HSE06@PBE run on CaMgAsI (Pmm2), +2% biaxial strain in the (001) plane finished: theoretical band gap = 1.80 eV
HSE06 run on MnSbTe₃ (C2/m, no. 12) finished: theoretical band gap = 0.00 eV
HSE06@PBE run on In4Ga4P5As3 (Cm), Cm order with 58% unlike pairs finished: theoretical band gap = 0.92 eV
HSE06@PBE run on Sr2ZrSnO6 (I4/m) finished: theoretical band gap = 6.06 eV
PBEsol+D3(BJ) run on ordered InSe₀.₅S₀.₅ (P3m1, no. 156), at 3 GPa finished: theoretical band gap = 0.51 eV
WC+SOC run on Ga₃PAs₂ (P3m1, no. 156) finished: theoretical band gap = 0.67 eV
PBE0@PBE run on ordered AlTa₀.₅Nb₀.₅O₄ (Cm, no. 8) finished: theoretical band gap = 6.38 eV
HSEsol run on RuNbO₄ (Cmmm, no. 65) finished: theoretical band gap = 0.00 eV
r2SCAN run on GaAl2P3 (Imm2) finished: theoretical band gap = 1.91 eV
PBEsol run on GaB₂N₂P (P3m1, no. 156), at 10 GPa finished: theoretical band gap = 0.42 eV
HSEsol run on lanthanum copper oxyselenide (P4/nmm, no. 129), -2.4% biaxial strain in the (001) plane, other dimensions held finished: theoretical band gap = 2.58 eV; vs observed: unstrained LaCuOSe (ZrCuSiAs type, P4/nmm): band gap = 2.8 eV
PBE0 run on Ba₂LaRuO₆ (P1̄, no. 2) finished: theoretical band gap = 3.00 eV
LDA (VWN) run on WSeTe (P-6m2) finished: theoretical band gap = 0.65 eV
PBE run on antifluorite Mg2Ge (Fm-3m) (remark: doubtful: the gap is so narrow that the bands may be crossed or inverted) finished: theoretical band gap = 0.14 eV; vs observed: band gap = 0.54 eV (antifluorite, 298 K, indirect)
r2SCAN run on ordered InP₀.₅Sb₀.₅ (P3m1, no. 156), P3m1 order with 50% unlike pairs finished: theoretical band gap = 0.00 eV
PW91 run on PbGe₂C (P6̄m2, no. 187) finished: theoretical band gap = 0.00 eV